Relaxed structures from a DFT study of interstitial N near the interface of SiO2 on Si3N4

They can include metastable forms and reference structures, such as a clean host or a free molecule. Learned potentials proposed many of the starting structures, and made any amorphous part.

A periodic cell (H11N82O75Si97, charge -1), relaxed in HSE06:
265
Lattice="11.3 0 0 0 11.3 0 0.0291 0.0511 25.4063" pbc="T T T"
O 6.308 10.158 0.145
Si 6.869 8.637 0.249
Si 3.223 9.737 0.31
O 10.491 10.603 0.34
O 9.038 5.9 0.354
N 1.798 6.488 0.359
N 10.723 7.885 0.45
Si 9.638 2.277 0.718
O 5.016 5.927 0.787
N 4.199 8.377 0.82
N 1.683 9.285 0.881
O 11.085 2.979 0.962
Si 1.153 2.053 1.071
Si 6.151 4.807 1.085
N 3.787 11.156 1.085
N 8.305 3.118 1.315
Si 3.492 3.852 1.331
Si 5.517 10.927 1.291
Si 10.018 6.626 1.421
N 6.282 1.052 1.63
O 2.565 2.563 1.672
N 5.104 3.527 1.721
N 9.273 0.896 1.845
N 6.633 7.979 1.834
Si 10.628 11.151 1.898
N 11.216 5.528 2.019
Si 1.535 6.154 1.983
Si 7.784 1.619 2.099
N 0.68 0.911 2.224
N 2.728 4.983 2.34
N 7.123 5.301 2.435
Si 5.04 8.433 2.385
Si 1.314 9.216 2.584
Si 5.528 2.174 2.729
Si 8.043 3.915 2.829
N 5.208 10.074 2.803
N 9.157 7.123 2.902
N 10.993 9.793 2.862
Si 3.759 11.042 2.888
Si 7.402 6.942 2.965
H 10.281 9.078 2.957
N 1.484 7.566 3.081
N 7.08 2.566 3.429
Si 10.989 4.641 3.477
H 3.634 6.906 3.486
N 2.385 10.212 3.516
N 4.313 1.288 3.625
N 0.887 3.448 3.743
N 4.416 7.505 3.695
Si 0.716 1.718 3.847
N 9.499 3.872 3.759
Si 2.392 4.261 3.854
H 9.746 1.915 4.156
N 10.482 1.311 4.485
Si 9.663 6.74 4.546
N 6.834 7.402 4.582
N 2.428 5.692 4.725
N 11.17 6.02 4.651
Si 1.354 6.942 4.733
N 1.978 1.167 4.898
N 3.444 3.549 4.992
Si 3.54 1.885 5.106
N 8.444 5.58 5.124
Si 1.9 10.746 5.115
Si 5.253 7.228 5.172
H 7.443 2.461 5.252
Si 9.041 4.048 5.486
N 0.341 10.46 5.704
Si 10.307 0.359 5.843
N 9.275 7.808 5.848
Si 7.796 6.881 5.932
N 8.104 2.72 5.99
Si 3.317 5.016 5.965
N 4.88 5.686 6.02
N 1.864 7.726 6.206
N 3.088 10.167 6.23
N 8.952 10.707 6.302
H 10.842 5.042 6.42
H 5.577 10.696 6.376
N 5.074 8.302 6.553
N 4.215 1.551 6.66
N 10.173 4.332 6.685
Si 3.363 8.551 6.799
Si 9.323 9.107 6.913
Si 4.312 11.147 6.952
N 10.749 0.873 7.392
N 2.279 5.198 7.358
Si 5.811 5.292 7.436
N 7.008 6.588 7.399
Si 0.373 10.669 7.418
Si 7.51 2.499 7.591
N 6.102 3.569 7.637
Si 1.83 6.819 7.742
N 7.717 9.183 7.754
Si 8.029 10.92 7.785
N 6.833 0.876 7.916
Si 6.337 8.171 7.862
N 10.786 9.297 7.962
Si 4.71 2.573 8.062
N 1.643 0.227 8.175
N 0.613 3.165 8.26
Si 10.278 3.788 8.27
N 3.17 7.712 8.313
Si 0.55 1.508 8.526
N 8.956 2.713 8.56
Si 1.976 4.079 8.615
N 4.241 10.847 8.662
N 3.301 3.122 8.838
N 4.914 5.567 8.843
N 0.591 6.98 8.942
Si 5.673 0.381 9.211
N 8.92 11.175 9.229
Si 0.272 8.638 9.328
Si 4.299 7.039 9.43
N 5.606 8.174 9.458
Si 2.625 10.996 9.454
N 10.234 4.881 9.586
H 5.245 4.987 9.604
Si 9.447 1.478 9.691
N 5.139 1.886 9.656
N 1.719 9.564 9.885
N 11.14 1.383 10.113
N 1.725 4.862 10.136
H 9.411 4.812 10.165
Si 0.258 5.763 10.193
N 6.441 10.646 10.287
Si 3.61 2.31 10.374
N 2.52 0.996 10.625
Si 8.018 11.165 10.673
N 10.915 8.731 10.908
Si 5.804 9.161 10.851
N 8.353 1.558 11.001
N 3.86 6.535 11.016
H 8.805 7.1 11.019
Si 2.947 5.05 11.311
Si 1.173 9.3 11.492
Si 0.755 1.116 11.623
N 3.77 3.552 11.606
N 11.159 6.274 11.822
Si 9.98 7.577 11.761
O 6.94 8.708 11.948
N 4.398 9.207 11.919
N 8.583 10.71 12.235
Si 3.725 7.656 12.312
N 0.993 10.755 12.306
N 2.01 8.037 12.407
Si 8.928 1.11 12.531
N 10.543 1.456 12.695
O 1.685 2.151 12.708
O 2.244 5.442 12.738
O 5.632 4.735 12.937
Si 1.145 6.624 12.914
Si 7.327 9.914 13.007
N 5.992 11.041 13.061
Si 4.518 3.545 13.186
N 9.599 8.182 13.323
Si 4.514 10.242 13.354
H 10.119 9.037 13.494
O 5.345 2.231 13.57
O 7.927 1.587 13.736
N 4.642 7.048 13.742
O 3.211 11.143 13.673
N 1.113 2.893 13.849
Si 6.002 5.967 13.908
O 7.452 6.749 13.908
Si 1.631 10.77 13.867
Si 6.398 1.117 13.987
Si 11.201 1.757 14.178
O 3.539 3.721 14.518
O 0.817 6.854 14.501
Si 8.397 7.954 14.517
O 1.51 9.392 14.686
N 7.513 9.431 14.658
O 0.683 0.43 14.751
N 4.793 9.511 14.924
Si 2.163 3.174 15.207
Si 4.479 7.883 15.244
O 10.218 2.288 15.318
O 6.175 5.167 15.323
Si 1.507 7.989 15.446
O 6.274 0.507 15.502
Si 6.224 10.163 15.642
O 3.017 7.563 15.832
O 9.097 7.772 15.965
O 2.4 1.811 16.137
O 1.312 4.182 16.243
O 5.59 7.386 16.347
Si 6.309 5.968 16.71
O 10.457 5.769 16.821
Si 10.201 1.998 16.889
O 0.805 8.213 16.883
O 8.726 1.471 17.205
Si 9.277 6.788 17.228
Si 1.683 0.894 17.31
O 0.077 1.007 17.339
Si 0.147 4.599 17.334
O 7.797 6.112 17.34
O 6.143 9.941 17.263
O 1.938 10.571 17.458
O 10.456 3.374 17.667
O 5.471 5.108 17.751
Si 1.207 9.245 18.076
O 4.712 2.771 18.391
Si 7.952 1.755 18.578
O 7.287 3.232 18.612
Si 5.817 10.746 18.631
O 2.287 1.588 18.652
Si 5.816 3.899 18.742
O 9.65 7.499 18.657
O 11.088 9.681 18.735
O 4.362 0.133 18.773
O 6.804 0.686 18.762
O 0.686 5.045 18.79
Si 3.827 1.626 19.112
O 2.105 8.415 19.177
Si 9.971 8.833 19.542
O 9.037 1.471 19.732
O 8.556 9.569 19.782
O 6.026 9.819 19.953
O 5.754 4.624 20.18
O 3.843 6.568 20.204
Si 0.747 4.944 20.404
Si 2.499 7.464 20.446
O 3.893 2.082 20.663
O 1.839 3.793 20.699
O 1.3 6.421 20.839
Si 7.367 9.834 20.864
Si 4.841 5.611 21.074
O 10.592 8.74 21.056
O 10.657 4.523 21.202
Si 8.966 0.977 21.263
Si 3.126 3.232 21.492
O 7.667 11.309 21.52
O 10.239 0.056 21.63
O 2.85 8.425 21.717
O 3.987 4.534 21.938
O 8.969 2.403 22.038
O 5.787 6.526 21.989
O 7.265 8.703 22.016
Si 10.836 9.946 22.142
Si 10.051 3.565 22.412
O 1.115 10.248 22.366
O 2.659 2.477 22.817
Si 6.803 7.401 22.881
O 11.296 2.714 22.969
Si 2.181 9.189 22.964
O 8.089 6.498 23.283
O 10.138 9.461 23.512
O 9.343 4.359 23.64
Si 1.405 2.965 23.678
O 1.453 4.64 23.755
O 1.267 8.143 23.804
O 3.676 6.559 24.019
O 3.216 9.815 24.059
Si 8.352 5.371 24.428
N 6.111 7.797 24.397
Si 2.539 5.521 24.594
H 9.547 1.858 24.746
O 1.481 1.918 24.911
O 6.947 4.77 25.021
Si 4.709 7.175 25.145
Si 9.961 9.28 25.103
O 3.355 4.254 25.189
Si 1.076 8.005 25.399
O 8.442 8.892 25.357

A periodic cell (H11N82O75Si97, charge -1, net moment 2 μB), relaxed in HSE06:
265
Lattice="11.3 0 0 0 11.3 0 0.0291 0.0511 25.4063" pbc="T T T"
O 6.328 10.149 0.142
Si 6.887 8.627 0.247
Si 3.237 9.739 0.308
O 10.51 10.591 0.333
O 9.014 5.916 0.373
N 1.817 6.482 0.352
N 10.742 7.871 0.434
Si 9.653 2.259 0.705
O 5.008 5.934 0.813
N 4.214 8.379 0.817
O 11.104 2.953 0.948
N 1.698 9.276 0.876
Si 1.173 2.028 1.07
Si 6.139 4.81 1.105
N 3.805 11.154 1.085
N 8.324 3.106 1.305
Si 3.498 3.837 1.331
Si 5.535 10.919 1.284
Si 10.031 6.622 1.414
N 6.294 1.047 1.622
O 2.579 2.546 1.681
N 5.107 3.522 1.736
N 9.286 0.879 1.842
N 6.649 7.969 1.834
Si 10.64 11.133 1.891
N 11.226 5.515 2.004
Si 1.545 6.143 1.972
Si 7.799 1.608 2.088
N 0.696 0.889 2.223
N 2.73 4.967 2.335
N 7.132 5.289 2.443
Si 5.057 8.426 2.381
Si 1.329 9.201 2.574
Si 5.543 2.163 2.727
Si 8.059 3.902 2.817
N 5.231 10.066 2.799
N 9.176 7.112 2.901
N 11.006 9.774 2.853
Si 3.78 11.029 2.88
Si 7.421 6.931 2.96
H 10.297 9.058 2.952
N 1.501 7.552 3.077
N 7.097 2.554 3.421
Si 11.006 4.621 3.459
H 3.647 6.907 3.491
N 2.408 10.194 3.5
N 4.331 1.271 3.623
N 0.901 3.426 3.741
N 9.519 3.849 3.742
N 4.436 7.499 3.699
Si 0.732 1.695 3.84
Si 2.404 4.243 3.849
H 9.755 1.875 4.136
N 10.495 1.277 4.468
Si 9.683 6.713 4.536
N 11.192 5.998 4.639
N 6.859 7.382 4.581
N 2.451 5.674 4.722
Si 1.375 6.922 4.725
N 1.993 1.144 4.896
N 3.46 3.529 4.985
Si 3.555 1.866 5.098
N 8.465 5.549 5.114
Si 1.929 10.718 5.096
H 7.463 2.442 5.236
Si 5.279 7.21 5.169
Si 9.068 4.017 5.467
N 0.366 10.408 5.666
Si 10.321 0.301 5.805
N 9.296 7.772 5.841
Si 7.818 6.847 5.924
N 8.129 2.691 5.973
Si 3.344 4.993 5.955
N 4.907 5.663 6.014
N 1.892 7.698 6.205
N 3.128 10.135 6.203
H 5.636 10.693 6.262
N 8.968 10.664 6.3
H 10.872 5.014 6.392
N 4.244 1.526 6.649
N 5.108 8.28 6.558
N 10.21 4.298 6.66
Si 3.394 8.52 6.791
Si 9.337 9.066 6.903
Si 4.383 11.112 6.884
N 10.77 0.817 7.347
N 2.311 5.162 7.352
Si 5.842 5.26 7.426
N 7.037 6.554 7.394
Si 0.396 10.615 7.377
Si 7.547 2.462 7.575
N 6.135 3.535 7.628
Si 1.861 6.782 7.734
N 7.748 9.145 7.766
Si 8.071 10.878 7.807
N 6.875 0.837 7.905
Si 6.369 8.133 7.87
N 10.804 9.258 7.933
Si 4.737 2.546 8.05
N 1.675 0.177 8.123
N 0.644 3.118 8.236
Si 10.31 3.754 8.243
N 3.204 7.675 8.307
Si 0.567 1.458 8.455
N 9.011 2.656 8.525
Si 1.997 4.045 8.609
N 4.316 10.788 8.594
N 3.334 3.1 8.85
N 4.949 5.532 8.835
N 0.605 6.937 8.913
Si 5.719 0.349 9.192
Si 0.282 8.591 9.292
Si 2.703 10.892 9.342
N 8.944 11.129 9.268
Si 4.329 6.999 9.431
N 5.643 8.132 9.471
N 5.174 1.851 9.639
N 10.237 4.853 9.557
H 5.294 4.961 9.597
Si 9.479 1.438 9.686
N 1.746 9.515 9.842
N 11.18 1.282 10.053
N 1.72 4.83 10.118
H 9.482 4.659 10.199
Si 0.256 5.732 10.176
N 6.465 10.633 10.295
Si 3.667 2.288 10.37
N 2.643 0.887 10.532
Si 8.035 11.182 10.718
N 8.325 1.595 10.94
N 10.923 8.691 10.866
Si 5.846 9.136 10.857
N 3.864 6.473 11.003
H 8.801 7.076 10.968
Si 1.048 0.943 11.316
Si 2.92 5.006 11.311
Si 1.182 9.242 11.453
N 3.673 3.476 11.664
Si 9.965 7.554 11.727
N 11.154 6.257 11.797
O 7.015 8.77 11.95
N 4.424 9.133 11.895
N 0.94 10.731 12.201
Si 3.726 7.595 12.298
O 1.115 2.069 12.434
N 2.016 8.014 12.402
N 8.544 10.891 12.351
Si 8.671 1.353 12.584
O 2.234 5.437 12.729
N 10.041 2.203 12.945
Si 1.119 6.603 12.916
O 5.565 4.627 13.008
Si 7.319 9.97 13.05
N 5.925 11.026 13.06
Si 4.368 3.526 13.296
N 9.541 8.191 13.264
Si 4.476 10.178 13.324
H 10.118 8.993 13.498
O 3.156 11.064 13.569
O 7.574 1.799 13.693
O 4.984 2.104 13.678
N 4.619 6.988 13.733
Si 1.55 10.847 13.788
Si 0.148 2.149 13.894
Si 5.977 5.905 13.917
O 7.408 6.721 13.85
Si 6.169 1.107 14.027
N 0.932 3.583 14.397
O 0.768 0.715 14.519
O 0.731 6.917 14.468
Si 8.355 7.922 14.473
O 3.484 3.845 14.657
N 7.471 9.404 14.672
O 1.283 9.503 14.652
N 4.751 9.473 14.896
Si 4.421 7.851 15.215
O 10.381 2.344 15.252
O 6.2 5.159 15.348
Si 1.405 8.082 15.396
O 6.182 0.459 15.524
Si 2.154 3.435 15.551
O 2.92 7.639 15.725
Si 6.166 10.114 15.651
O 9.089 7.71 15.898
O 2.354 1.94 16.267
O 5.494 7.353 16.349
Si 6.279 5.973 16.731
Si 10.294 2.048 16.791
O 1.604 4.448 16.753
O 10.438 5.76 16.884
O 0.774 8.266 16.872
O 8.783 1.607 17.143
Si 9.257 6.799 17.221
O 0.06 0.944 17.306
O 6.073 9.882 17.267
Si 1.659 0.918 17.367
O 7.756 6.169 17.367
Si 0.181 4.697 17.528
O 1.968 10.587 17.472
O 10.643 3.344 17.695
O 5.45 5.101 17.765
Si 1.21 9.269 18.08
O 4.683 2.771 18.39
Si 7.988 1.771 18.516
O 6.873 0.648 18.628
O 7.264 3.221 18.621
O 9.624 7.565 18.621
Si 5.831 10.749 18.619
O 2.258 1.548 18.746
Si 5.797 3.887 18.75
O 4.392 0.158 18.809
O 11.102 9.72 18.753
O 0.46 5.239 19.015
Si 3.814 1.633 19.141
O 2.079 8.4 19.185
Si 9.974 8.867 19.533
O 9.028 1.476 19.714
O 8.566 9.605 19.797
O 6.04 9.842 19.955
O 5.729 4.615 20.189
O 3.845 6.592 20.215
Si 2.512 7.5 20.481
Si 0.714 5.033 20.578
O 3.896 2.131 20.678
O 1.805 3.845 20.736
Si 7.373 9.85 20.872
O 1.35 6.476 21.015
O 10.597 8.748 21.048
Si 4.834 5.621 21.078
Si 8.962 0.989 21.245
O 10.649 4.596 21.39
Si 3.106 3.266 21.502
O 7.659 11.329 21.524
O 10.23 0.062 21.626
O 2.901 8.502 21.71
O 8.97 2.409 22.036
O 3.968 4.564 21.959
O 5.797 6.528 21.985
O 7.277 8.706 22.021
Si 10.835 9.955 22.132
O 1.111 10.267 22.373
Si 10.035 3.549 22.497
O 2.648 2.477 22.812
Si 6.818 7.395 22.877
O 11.276 2.681 23.036
Si 2.197 9.225 22.961
O 8.092 6.47 23.285
O 10.144 9.455 23.503
Si 1.406 2.942 23.695
O 9.309 4.299 23.739
O 1.455 4.62 23.778
O 1.301 8.154 23.795
O 3.694 6.547 24.021
O 3.228 9.845 24.064
N 6.127 7.783 24.401
Si 8.331 5.363 24.457
Si 2.556 5.506 24.591
H 9.556 1.815 24.745
O 1.522 1.885 24.919
O 6.922 4.771 25.042
Si 4.721 7.169 25.147
Si 9.976 9.27 25.092
O 3.377 4.242 25.19
Si 1.097 7.999 25.385
O 8.46 8.883 25.363

A periodic cell (H11N82O75Si97, charge -2, net moment 1 μB), relaxed in HSE06:
265
Lattice="11.3 0 0 0 11.3 0 0.0291 0.0511 25.4063" pbc="T T T"
O 6.311 10.157 0.146
Si 6.871 8.635 0.251
Si 3.221 9.74 0.314
O 10.493 10.599 0.335
O 9.001 5.925 0.37
N 1.798 6.486 0.357
N 10.723 7.877 0.436
Si 9.633 2.265 0.71
O 4.999 5.938 0.808
N 4.199 8.382 0.82
O 11.086 2.959 0.943
N 1.681 9.28 0.879
Si 1.154 2.034 1.071
Si 6.128 4.813 1.105
N 3.787 11.156 1.087
N 8.307 3.114 1.31
Si 3.482 3.843 1.334
Si 5.516 10.925 1.291
Si 10.013 6.628 1.421
N 6.277 1.054 1.622
O 2.563 2.55 1.674
N 5.092 3.527 1.733
N 9.265 0.885 1.84
N 6.636 7.975 1.834
Si 10.623 11.141 1.897
N 11.207 5.518 2.006
Si 1.526 6.148 1.98
Si 7.78 1.616 2.093
N 0.677 0.895 2.22
N 2.712 4.971 2.335
N 7.118 5.296 2.442
Si 5.042 8.429 2.387
Si 1.312 9.206 2.581
Si 5.523 2.168 2.731
Si 8.043 3.909 2.827
N 5.212 10.071 2.801
N 9.159 7.119 2.903
N 10.988 9.779 2.851
Si 3.76 11.035 2.888
Si 7.405 6.937 2.967
H 10.277 9.068 2.968
N 1.48 7.556 3.08
N 7.076 2.561 3.421
Si 10.988 4.627 3.466
H 3.631 6.907 3.485
N 2.387 10.2 3.503
N 4.312 1.277 3.622
N 0.883 3.43 3.735
N 9.501 3.855 3.748
N 4.421 7.496 3.693
Si 0.713 1.699 3.847
Si 2.386 4.247 3.853
H 9.742 1.89 4.156
N 10.478 1.28 4.47
Si 9.667 6.719 4.545
N 11.175 6.001 4.638
N 6.838 7.387 4.58
N 2.433 5.677 4.721
Si 1.359 6.926 4.736
N 1.977 1.147 4.89
N 3.441 3.532 4.982
Si 3.537 1.869 5.109
N 8.447 5.557 5.112
Si 1.905 10.722 5.11
H 7.447 2.449 5.237
Si 5.256 7.211 5.173
Si 9.05 4.027 5.481
N 0.344 10.418 5.677
Si 10.31 0.319 5.827
N 9.28 7.78 5.843
Si 7.8 6.857 5.927
N 8.112 2.698 5.973
Si 3.321 4.996 5.963
N 4.886 5.663 6.008
N 1.869 7.701 6.209
N 3.104 10.136 6.2
H 5.593 10.696 6.261
N 8.955 10.671 6.289
H 10.858 5.016 6.417
N 4.219 1.528 6.648
N 5.082 8.281 6.551
N 10.187 4.306 6.676
Si 3.371 8.529 6.804
Si 9.327 9.077 6.911
Si 4.348 11.116 6.903
N 10.76 0.835 7.363
N 2.284 5.162 7.351
Si 5.82 5.258 7.425
N 7.013 6.557 7.388
Si 0.375 10.627 7.397
Si 7.515 2.466 7.574
N 6.109 3.538 7.614
Si 1.839 6.783 7.744
N 7.722 9.15 7.742
Si 8.035 10.889 7.78
N 6.838 0.842 7.882
Si 6.344 8.139 7.862
N 10.787 9.258 7.943
N 1.654 0.172 8.138
Si 4.716 2.545 8.064
N 0.629 3.119 8.241
Si 10.295 3.746 8.26
N 3.185 7.672 8.307
Si 0.565 1.456 8.508
N 8.964 2.679 8.534
Si 1.985 4.039 8.617
N 4.283 10.78 8.597
N 3.322 3.103 8.849
N 4.926 5.531 8.83
N 0.59 6.939 8.923
Si 5.681 0.341 9.187
N 8.912 11.145 9.225
Si 0.279 8.6 9.313
Si 4.311 6.996 9.432
Si 2.656 10.94 9.413
N 5.623 8.126 9.454
N 5.162 1.851 9.635
N 10.239 4.844 9.574
H 5.235 4.932 9.585
Si 9.435 1.451 9.681
N 1.725 9.516 9.861
N 11.125 1.328 10.063
N 1.725 4.832 10.127
H 9.443 4.721 10.18
Si 0.26 5.73 10.19
N 6.449 10.612 10.268
Si 3.62 2.24 10.38
N 2.601 0.9 10.553
Si 8.017 11.158 10.683
Si 5.828 9.124 10.84
N 10.91 8.69 10.88
N 8.336 1.548 10.983
N 3.866 6.481 11.009
H 8.807 7.051 10.996
Si 2.937 4.996 11.318
Si 1.166 9.274 11.477
Si 0.62 1.065 11.618
N 3.726 3.486 11.636
Si 9.976 7.544 11.741
N 11.163 6.248 11.813
O 6.976 8.699 11.934
N 4.424 9.147 11.892
N 8.585 10.732 12.25
Si 3.724 7.613 12.297
N 0.924 10.713 12.285
N 2.016 8.014 12.392
Si 8.9 1.153 12.555
O 1.458 2.025 12.639
N 10.494 1.513 12.673
O 2.245 5.429 12.735
Si 1.142 6.607 12.918
O 5.583 4.675 12.978
Si 7.338 9.912 13
N 5.993 11.025 13.035
Si 4.431 3.513 13.248
N 9.578 8.161 13.292
Si 4.526 10.207 13.306
H 10.106 9.01 13.468
O 5.221 2.179 13.637
O 3.236 11.115 13.553
O 7.837 1.649 13.696
N 4.633 7.015 13.739
Si 1.647 10.85 13.814
Si 0.218 2.011 13.94
Si 5.982 5.923 13.916
O 7.432 6.716 13.894
Si 6.346 1.109 13.975
N 0.859 3.532 14.439
O 0.801 6.91 14.489
Si 8.38 7.929 14.488
O 3.501 3.782 14.596
N 7.501 9.406 14.644
O 0.911 0.653 14.692
O 1.474 9.478 14.672
N 4.788 9.498 14.89
O 10.286 2.155 15.139
Si 4.467 7.877 15.223
O 6.18 5.153 15.346
Si 1.491 8.067 15.413
O 6.27 0.481 15.488
Si 2.17 3.437 15.507
Si 6.213 10.143 15.62
O 2.994 7.612 15.801
O 9.089 7.768 15.935
O 2.4 1.991 16.305
O 5.572 7.381 16.338
Si 10.271 2.029 16.701
O 1.652 4.495 16.703
Si 6.313 5.979 16.716
O 10.502 5.84 16.855
O 0.808 8.276 16.868
O 8.775 1.614 17.145
Si 9.283 6.819 17.219
O 6.114 9.924 17.246
Si 1.66 0.948 17.346
O 0.059 0.998 17.32
O 7.804 6.133 17.342
Si 0.212 4.718 17.444
O 10.618 3.397 17.488
O 1.963 10.616 17.478
O 5.482 5.137 17.779
Si 1.216 9.291 18.068
O 4.689 2.799 18.398
Si 8.001 1.792 18.521
O 7.276 3.242 18.635
O 9.625 7.558 18.645
Si 5.845 10.773 18.599
O 6.883 0.675 18.663
O 2.257 1.555 18.749
O 11.1 9.723 18.744
O 4.405 0.18 18.787
Si 5.808 3.911 18.753
O 0.447 5.158 18.978
Si 3.814 1.649 19.128
O 2.082 8.426 19.187
Si 9.979 8.872 19.533
O 9.045 1.501 19.719
O 8.571 9.613 19.799
O 6.042 9.853 19.935
O 5.732 4.629 20.199
O 3.832 6.595 20.214
Si 0.701 5.014 20.542
Si 2.496 7.502 20.467
O 3.895 2.134 20.675
O 1.798 3.84 20.741
Si 7.367 9.86 20.86
O 1.323 6.47 20.959
Si 4.824 5.629 21.078
O 10.6 8.761 21.051
Si 8.96 1 21.243
O 10.637 4.592 21.37
Si 3.103 3.266 21.499
O 7.657 11.338 21.517
O 10.227 0.074 21.634
O 2.874 8.485 21.717
O 8.958 2.414 22.045
O 3.96 4.568 21.957
O 5.778 6.543 21.99
O 7.261 8.718 22.014
Si 10.83 9.965 22.137
O 1.106 10.274 22.384
Si 10.025 3.558 22.491
O 2.643 2.483 22.815
Si 6.802 7.41 22.877
O 11.268 2.693 23.031
Si 2.182 9.219 22.967
O 8.075 6.484 23.284
O 10.133 9.463 23.505
Si 1.398 2.952 23.694
O 9.301 4.319 23.727
O 1.444 4.629 23.776
O 1.28 8.154 23.8
O 3.678 6.555 24.024
O 3.216 9.837 24.067
N 6.112 7.795 24.4
Si 8.318 5.374 24.455
Si 2.541 5.515 24.597
H 9.531 1.828 24.746
O 1.504 1.895 24.917
O 6.912 4.777 25.039
Si 4.707 7.177 25.149
Si 9.962 9.277 25.095
O 3.363 4.249 25.191
Si 1.079 8.003 25.392
O 8.443 8.894 25.355
